We ran r2SCAN on an O atom (bonded to 1 In and 2 Ga; 3.72 Å from the defect) at an O vacancy (charge 0; the missing O was bonded to 1 In, 2 Ga and 1 Zn; nearest metals In at 1.6 Å, Zn at 2.0 Å, Ga at 2.3 Å, Ga at 2.5 Å and Ga at 2.8 Å) in non-crystalline InGaZnO₄ (remark: such values missed their lab check; a learned potential made the glass) and found that its quadrupole coupling C_Q of ¹⁷O is 5.98 MHz and its field-gradient asymmetry η is 0.24.